PdGeBi(100) surface in C2/m, monoclinic, 17.5 Å film; r2SCAN; density of states within about 0.2 eV of the Fermi level 0.366 states/eV per atom